Hf2Rh3Pt3 (Pmmm, orthorhombic) / r2SCAN / average Bader volume per Hf atom 11.5 Å³ / average Bader volume per Rh atom 15.7 Å³ / average Bader volume per Pt atom 17.9 Å³
TlHg2InCl4 (P1, triclinic) / r²SCAN+rVV10 shifted to the HSE06 gap / principal refractive index at 589 nm approximately along b* 2.36 / 589 nm refractive index along an indicatrix axis inclined at 54° to a 2.66 / n(589 nm) at 27° from c 2.93
Ba2Zn3In5 (Ibam) / r2SCAN / DOS at EF 0.38 per eV per atom
Na2CdZn2O4 (C2/m) / r2SCAN / ΔE_hull 24 meV/atom / E_coh per atom 3.44 eV/atom / theoretical density 4.88 g/cm3
Ti2Ni2Pd2InAl (P-4m2, tetragonal) / r2SCAN / absorption cross section per particle volume (C_abs/V) for a small sphere immersed in water, 400 to 700 nm 13 μm²/μm³ / absorption cross section per particle volume (C_abs/V) for a small sphere immersed in water, 700 to 1350 nm 6.9 μm²/μm³
K2Zr(IO3)6 (R-3) / HSE06 / computed smallest direct gap 4.97 eV / computed band gap including spin-orbit coupling 4.69 eV / computed lowest direct energy gap with spin–orbit effects 4.89 eV
N2SeS2O2 (C2/c, monoclinic) / r²SCAN+rVV10 / formation energy per atom -0.11 eV/atom
Ba5Al5Ge (P-6m2, hexagonal) / r2SCAN / average Bader volume per Ba atom 30.8 Å³ / average Bader volume per Al atom 27.7 Å³ / average Bader volume per Ge atom 53.9 Å³
AgGa (R-3m, rhombohedral) / r2SCAN / average Bader volume per Ag atom 17.8 Å³ / average Bader volume per Ga atom 16.4 Å³
Li5Co3O8 (P1, triclinic) / r²SCAN+U / formation energy per atom -1.68 eV/atom
Li2PbRuCl8 (P-1, triclinic) / r²SCAN+rVV10 / absolute local spin moment on Ru including SOC 1.26 Bohr magnetons
CuIn5S8 (C2) / r2SCAN / average Bader volume per Cu atom 14.4 Å³ / average Bader volume per In atom 19.0 Å³ / average Bader volume per S atom 29.9 Å³
Cs3NaMn2Cl9 (P-3m1, trigonal) / HSE06 / computed band gap 0.00 eV
As2Se3 (P-3m1, trigonal) / r²SCAN+rVV10 / conduction-band density-of-states effective mass 0.34 m₀ / effective DOS Nc (T = 300 K) 5e+18 per cm³ / energy separation between the two lowest conduction bands 0.32 eV / hole effective mass 0.47 m₀ / density-of-states mass md* for holes 2.0 m₀ / effective valence band density of states (300 K) 7.3e+19 per cm³
K2Ho2PaSe6 (C2/m, monoclinic) / r²SCAN+rVV10 / magnitude of the Pa spin magnetic moment with spin-orbit coupling, excluding 4f moments 0.94 Bohr magnetons / net spin magnetic moment with spin-orbit coupling, excluding 4f moments 0.95 μB per formula unit
Ba4YCo3O12 (Cm) / r²SCAN+U / B0 120 GPa
AgPbBiF6 (P-31c, trigonal) / HSE06 / computed smallest direct gap 5.04 eV / computed band gap including spin-orbit coupling 4.00 eV / computed lowest direct energy gap with spin–orbit effects 4.06 eV
C16H15N3S2 (P-1) / r²SCAN+rVV10 shifted to the HSE06 gap / refractive index n (λ → ∞) 2.04 / high-frequency dielectric constant ε∞ 4.16 / refractive index at 589 nm 2.31 / optical anisotropy Δn in the long-wavelength limit 0.754 / double refraction for 589 nm light 1.276 / direct optical absorption onset E_onset at 1 μm⁻¹ 2.75 eV
Sr4GaSn3 (Pmm2) / r2SCAN / CIELAB lightness L* 73 / CIELAB red-green coordinate a* -4 / b* 2 / C* (CIELAB color) 4
Mn(N2H4)(SO4) (Pccn) / r2SCAN / effective mass of holes in the b direction 7.4 m₀ / mh* along a 7.9 m₀ / hole effective mass along the c axis 17 m₀
Ni6SnSb (Pmm2) / r2SCAN / interband ε2 at 0.5 eV 54 / interband ε2 at 0.75 eV 37 / interband ε2 at 1 eV 29 / interband ε2 at 1.25 eV 26 / interband ε2 at 1.5 eV 22 / interband ε2 at 2 eV 14
V6Fe5Ru (Immm, orthorhombic) / r2SCAN / V 3d PDOS per atom integrated over occupied states 3.9 / centre of gravity of the occupied V 3d states with respect to the Fermi energy -2.36 eV / Fe 3d PDOS per atom integrated over occupied states 6.7 / centre of gravity of the occupied Fe 3d states with respect to the Fermi energy -2.93 eV / Ru 4d PDOS per atom integrated over occupied states 7.3 / centre of gravity of the occupied Ru 4d states with respect to the Fermi energy -3.63 eV
VSi2 (I4/mmm, tetragonal) / r2SCAN / real part of the dielectric constant at a wavelength of 633 nm 13 / imaginary permittivity ε″ at 633 nm 8.6
Cu3GeS4 (I-42m, tetragonal) / r2SCAN / ωp 2.90 eV / Fermi velocity vF (rms) 3.07 ×10⁵ m/s / electrical resistivity times electron MFP 20.1 ×10⁻¹⁶ Ω m² / lowest plasma frequency ωp 2.86 eV / plasma frequency along the direction where it is highest 2.92 eV / best-axis ρλ 19.4 ×10⁻¹⁶ Ω m²